Simulation summary

formula & space group & system & functional & remark & result \\
\hline
gas-phase dissociation MnCp(NH2)⁺ → MnCp⁺ + NH2 & - & - & ωB97M-V//ωB97X-D3(BJ) & not checked against measurements & ΔE of dissociation at 0 K 2.70 eV \\
dissociative attachment of a free electron to SbF$_5$ (gas phase, products SbF$_4$⁻ and F) & - & - & CCSD(T)//ωB97X-D3(BJ) & not checked against measurements & 0 K thermochemical threshold energy -0.11 eV \\
reaction Ru(acac)(CO)* → Ru(CO)* + acac* on Ru/Si-terminated CsCl-type RuSi(110) & - & acac: acetylacetonate & harmonic transition-state theory on optB88-vdW//rev-vdW-DF2 & the same calculation in rev-vdW-DF2 missed its lab check on barriers & log10(k$_f$/s⁻¹) at 200 °C 3.6; log10(k$_f$/s⁻¹) at 300 °C 5.3; log10(k$_f$/s⁻¹) at 400 °C 6.6; log10 of the reverse rate coefficient in s⁻¹ per surface site at 300 °C, for unit coverages of the reacting species 13.1 \\
N adsorbed on clean Cu(110), coverage 16.7 nm⁻² & - & removal of one surface atom as Cu(g), surface area of 0.72 nm² per cell & RPBE//r²SCAN+rVV10 & not checked against measurements; a rebuilt layer, which a real surface needn't reach; an upper bound; the slab may be too thin & removal energy at the easiest site found, with any ligands taken from the surface 3.49 eV \\
the reaction Ru(C2H5)Cp(CO)2* + O* → Ru(CH3CH)Cp(CO)2* + OH* on Ru(10-15) & - & - & rev-vdW-DF2 & this method missed its lab check & reaction barrier referenced to the separately adsorbed reactants 2.55 eV \\
tetragonal (P42/nmc) HfO2 with In on 18.8% of the cation sites and compensating vacancies on 4.69% of the O sites & - & stress-free, one quasi-random Hf26In6O61 cell & DFT-r2SCAN & not checked against measurements; the tetragonal cell is distorted, and is tetragonal only on average & pseudocubic lattice parameter, shortest axis 5.095 Å; second-longest pseudocubic lattice parameter 5.112 Å; longest edge of the pseudocubic cell 5.120 Å \\
dehydrated amorphous SiO$_2$ with strained, exposed Si sites and 1.4 free OH/nm² & - & I atom (bonded to Hf; one of 4 alike) of intact adsorbed HfI4, areal coverage of 0.69 per square nanometer & r²SCAN on r²SCAN+rVV10 geometries & one small patch, and a learned potential made the glass; the surface is metastable, as it has a lower form; at best metastable, as a reacted form is lower & Bader charge on I in the ground state -0.47 e; Bader atomic charge q(I) in the core-hole final state, hole charge counted 0.14 e; Bader electrons gained by the adsorbate upon core-hole creation (overestimates the charge transfer) 0.09; spread of the I 3d5/2 initial-state shifts across like atoms (highest minus lowest) 0.24 eV \\
N1 Ti2 & P4$_2$/mnm & W replacing Ti & PBEsol on r²SCAN geometries & not checked against measurements & W impurity formation energy, referenced to bulk W and bulk Ti 1.45 eV \\
the gas-phase dissociative electron attachment e⁻ + SiHClI → SiClI⁻ + H & - & - & ωB97M-V//ωB97X-D3(BJ) & not checked against measurements & 0 K thermochemical threshold energy 0.50 eV \\
C at the Σ5 [001] symmetric tilt grain boundary with (310) boundary plane in fcc Ir & - & interstitial occupancy, solute areal density of 1.07×10¹⁴ cm⁻² & LAK + Landauer transport & the same calculation in r2SCAN missed its lab check on pure metals' clean boundaries; may not be converged & ΔRA relative to the clean boundary -0.008 fΩ m²; resistance-area product 0.811 fΩ m²; average reflection probability R 62.0 %; conductance per area from the Landauer formula 0.7645 ×10¹⁵ S/m² \\
2×1-reconstructed clean Si(001) surface at +1.5% biaxial in-plane strain & - & reaction Sb (second layer) + Si (top layer) → Sb (top layer) + Si (second layer) (direct exchange between the top two layers; the two bonded atoms swap places directly, with no adatom or vacancy to help), A = 2.44 nm² per surface cell & r²SCAN+rVV10 & not checked against measurements; a bare dimer is flat rather than buckled in some state; on this stretched face a flat dimer may be lower & reaction energy, E(products) − E(reactants) -1.10 eV \\
monoclinic HfO2 & P21/c & C on O's site next to a vacancy of O, charge +1, spin 1/2, on the O site with 4 Hf at a mean 2.20 Å and the O site with 3 Hf at a mean 2.08 Å, about C1 symmetry, nucleus: O with 4 Hf at 2.14 to 2.26 Å, 2.59 Å from the atom with the most spin & DFT-HSE06 & this charge is never the stable one & site-projected net spin of p character (PAW sphere) 0.047 electrons \\
Au adatom on the Se side of free-standing monolayer Janus 2H-WSSe & - & - & DFT-HSE06 & not checked against measurements & binding energy of the free neutral atom to the sheet (positive if bound) 0.39 eV \\
Al3 Hf1 & I4/mmm & exchange of a host Al atom with a neighboring Al vacancy, Al(4d) → equivalent Al(4d) in the Al3Ti-type (D0_22) structure, d = 2.77 Å, jump vector (-0.5, -0.5, 0) in units of a, b, c & RPBE & not checked against measurements & saddle-point energy relative to the initial state 0.64 eV \\
N2 O1 Si2 & Cmc2$_1$ & Fe replacing Si, charge -2, spin 2, about C1 symmetry, nucleus: Si with 1 O at 1.65 Å and 3 N at 1.65 to 1.75 Å, 3.06 Å from the atom with the most spin & PBEsol on HSE06 geometries & the isotropic part lacks core polarization & isotropic HFCC of ²⁹Si -3.29 MHz; axial component b of the ²⁹Si hyperfine tensor (A∥ = a + 2b) -0.52 MHz \\
F on O's site in amorphous In-Ga-Zn oxide (In:Ga:Zn = 1:4:1) & - & at an O site originally bonded to Ga at 1.81 Å, Ga at 1.91 Å, In at 2.12 Å & HISS & a learned potential made the glass; not checked against measurements; one site in one model & reaction energy for filling the oxygen vacancy with ½F$_2$ (charge state 0 → +1, Fermi level at the CBM, negative if favorable) -5.05 eV; reaction energy for filling the oxygen vacancy with ½F$_2$ (charge state +2 → +1, Fermi level at the CBM, negative if favorable) -4.73 eV \\